Calculated properties

- Sc₄SnO₂Se in P6̄m2, #187: PBEsol volume 16 Å³/atom
- W₂Pt₃ in I4/mmm, #139: HSE06 computed band gap 0.0 eV
- Sr₄B₂O₆BrCl in P3m1, #156, at the lattice parameters of Ba₄B₂O₆BrCl: r2SCAN+D3(BJ)-ATM (remark: without LO-TO splitting) highest zone-center phonon frequency 1188 cm-1
- NbCo₂Cu in P4/mmm, #123, at the lattice parameters of NbRh₂Cu: SevenNet-0 (machine-learned potential) (remark: without LO-TO splitting) highest zone-center phonon frequency 119 cm-1